Calculated properties

rev-vdW-DF2//r2SCAN+rVV10 gives the reaction Ga(C2H5)3(g) → Ga(C2H5)2* + C2H5* (dissociative adsorption; Ga(C2H5)2 goes to the N rest atom and C2H5 to the In adatom) at an adatom and the nearest rest atom (bare In and bare N) on clean InN(000-1)-2×2 with In adatoms (1.30 nm² cell) (remark: r2SCAN+rVV10 missed its lab check on barriers; a barrierless path may exist; a lower path may exist) a transition-state energy relative to the adsorbed state of 0.03 eV, a TS energy vs. separated reactants of -1.97 eV and a reverse barrier of 1.02 eV. PBEsol on r2SCAN geometries predicts that Y migration by the vacancy mechanism in RhAl (Pm-3m) (on Rh's site, paired with a vacancy of Rh, rich limits set by the pure elements or spontaneous vacancies, ignoring other compounds) (remark: the same calculation in r2SCAN missed its lab check; may not be converged with the cell's size; an upper bound; diffusion in real samples may be far faster) has an activation energy for diffusion including vacancy formation in the rhodium-rich limit of 5.27 eV and an activation energy for diffusion including vacancy formation in the aluminum-rich limit of 3.34 eV. RPBE gives Ga occupying Al lattice sites at the Σ7 (321)[-111] symmetric tilt grain boundary in fcc Al (one Ga atom per 0.30 nm² of boundary, pulled along its normal at 0 K with the lateral lattice held, 52-site bicrystal 4.9 Å across at its narrowest with boundaries 14 Å apart) (remark: not checked against measurements; a rearranged structure's, as its atoms slid first; usually a few % past an instability) a maximum normal stress in a first-principles tensile test of 7.3 GPa. r2SCAN+rVV10 gives the etch step *Al + *NH2 + HF(g) → *Al-F + NH3(g) (HF turning NH2 into NH3; once the site has reacted with 1 HF) on AlN(10-10), with one OH on each top Al and one H on each top N (0.93 nm² cell) (remark: not checked against measurements; the surface is metastable, as it has a lower form) an energy change on adsorption of the intact reactant (negative if bound) of -0.81 eV, a ΔE (separated reactants → separated products) of -1.33 eV and a rxn energy (sep. reactants → sep. products, best site found) of -1.33 eV. PBE0-D3(BJ) on r2SCAN+rVV10 geometries predicts that the reaction Si-O + HBr → Si-Br + H-O of one molecule with one Si-O bond in amorphous Hf2Si2O5N2 (at one 1.61 Å bond picked for a low transition state, with the attacked Si bonded to 3 O and 1 N, and the leaving O to 2 Si at an angle of 176° to the bond) (remark: a learned potential made the glass) has a theoretical zone-centre energy gap of the cell prior to the molecule's arrival of 4.96 eV and a theoretical Γ-point band gap of the supercell in the pre-reaction complex of 4.98 eV. LDA predicts that monolayer CuInP2Se6 with a CuInP2S6-type structure (at +1% biaxial strain, in a form with the mobile ion in the middle plane, moved towards the other metal, on the polar form's lattice) (remark: not checked against measurements) has a total energy minus that of the polar form of 68 meV per 10-atom cell. r²SCAN predicts that Si on Hf's site next to Ta on Hf's site in HfO2 (Pca21) (charge -1, C1 symmetry) has an interatomic distance d_Si–O from the defect Si, averaged over 2 adjacent O atoms of 1.768 Å and a net μ_spin of 0 Bohr magnetons. PBEsol predicts that the band of the umbrella of CH3 bonded to Si (2 modes per cell) at the reacting site after the step O-H* + SiMe3(OEt) → O-SiMe2(OEt)* + CH4 on α-cristobalite SiO2(101) surface with 4.9 single silanol groups per nm² (1.6 nm² cell) (remark: such values missed their lab check in r2SCAN+rVV10; the product may have lower forms) has an intensity-weighted harmonic frequency ΣI_iω_i/ΣI_i of 1222 cm-1. r2SCAN+rVV10 predicts that CHF3 adsorbed on hydroxylated bixbyite In2O3(111), with 3.4 bridging OH per nm² (coverage 0.56 per nm², intact) (remark: not checked against measurements) has an Ead (negative values indicate attraction to the surface) of -0.51 eV. binary-encounter-Bethe (BEB) theory on G0W0 levels//ωB97X-D3(BJ) predicts that gaseous PF5 (name: phosphorus pentafluoride) (remark: this method missed its lab check) has a peak electron-impact TICS of 7.83 Å². RPBE//rev-vdW-DF2 predicts that RuF5 on O-precovered Ru(0001) (9.8 O/nm²) (1.02 nm² cell) (remark: the same calculation in rev-vdW-DF2 missed its lab check on clean surfaces; it binds differently on the clean surface) has an adsorption energy relative to that on the clean surface (positive = destabilized) of 1.99 eV. LAK on r2SCAN geometries predicts that a Zn atom (with a share of the trapped electrons; neighbours O at 2.05, 2.07 and 2.12 Å; nearest metal Zn at 2.38 Å; 1.41 Å from the defect) at an O vacancy with one H 4.0 Å away (charge -1; as H on metal; the missing O was bonded to 1 Ga and 2 Zn; the metals nearest to the vacant site are Zn at 1.4 Å, Zn at 1.7 Å, Ga at 2.1 Å, Ga at 3.1 Å and Zn at 3.2 Å) in amorphous gallium-zinc oxide (1:2 Ga:Zn) (remark: such values missed their lab check; a learned potential made the glass; metals trap two of the electrons, and in HSE06 such forms are almost never as stable as charge +1) has a zinc-67 quadrupolar coupling C_Q of 14.9 MHz and a quadrupole asymmetry parameter η of 0.36. a mean-field microkinetic model on r2SCAN+rVV10//rev-vdW-DF2 (worse than guessing on published processes) predicts that TiSi grown by thermal ALD on Si-terminated TiSi(210) (indexed with b < c < a) from Ti(N(CH3)2)4 and Si3H8 in sequence (doses: 10 Pa for 2 s then 100 Pa for 10 s, with 5 s purges) (remark: this model missed its lab check; growth from the precursor alone may be false; the model has no sink for the precursor's carbon, so any that stays limits growth; saturation is unsure, as dense layers rebuild the surface; no growth of TiSi, with solid C favoured; that may be false, as this functional puts deposition too far uphill) has a net Si GPC at 200 °C of 0.12 atoms/nm² and a net Ti GPC at 200 °C of 0.061 atoms/nm². HSE06 gives Mg on Zr's site next to Ta on Zr's site in monoclinic ZrO2 (P21/c) (charge -2, spin 1/2, about C1 symmetry, nucleus: O with 1 Ta at 2.02 Å and 2 Zr at 2.09 to 2.14 Å, 2.02 Å from the atom with the most spin) a ¹⁷O A_iso of 3.86 MHz, an anisotropic ¹⁷O hyperfine coupling constant b (A∥ = a + 2b) of -2.72 MHz, a ¹⁷O quadrupole coupling constant of -1.58 MHz, a η of 0.77, a Voronoi spin population of the atom of 0.031 electrons and a s-orbital spin population in the atom's PAW sphere of -0.001 electrons. PBEsol on HSE06 geometries predicts that the Mo interstitial in wurtzite GaN (charge +3, spin 3/2, about Cs symmetry, nucleus: Ga with 4 N at 1.81 to 2.07 Å and 1 Mo at 2.44 Å, 2.44 Å from the atom with the most spin, mean of 2 alike) (remark: the isotropic part lacks core polarization) has a ⁶⁹Ga isotropic hyperfine coupling of -15.6 MHz and a ⁶⁹Ga anisotropic hyperfine parameter b (A∥ = a + 2b) of 2.94 MHz. DD-RSH-CAM gives a substitutional Cd impurity at the Hf site in HfZrO4 (No. 2) (an ordered alloy) (remark: this charge state isn't settled) a nearest-neighbour Cd–O distance, charge state -2 of 2.17 Å and an off-center displacement of Cd (charge state -2) of 0.08 Å.